{"formula": "CaSn2", "sg": "Cmcm", "xc": "r²SCAN+rVV10", "theoretical E_gap [eV]": 0.00}
{"formula": "Pt2GaSe5F", "sg": "C2/m", "xc": "r²SCAN+rVV10", "magnetic moment [μB per atom]": 0.00}
{"formula": "Ca3ZnCoO6", "sg": "Cmcm", "xc": "r²SCAN+U", "E_f [eV atom⁻¹]": -2.32}
{"formula": "Hf2ON2", "sg": "Immm", "xc": "evGW0", "theoretical E_gap [eV]": 2.20}